Calculated properties

crystal	symmetry	theory	remark	ΔH_mix relative to Cs2PbCl6 (Fm-3m) and Cs2SnCl6 (Fm-3m) [meV/atom]
Cs4SnPbCl12	P4/mmm, No. 123	PBE+D3	doubtful: it includes the strain energy of another functional's geometry	0.008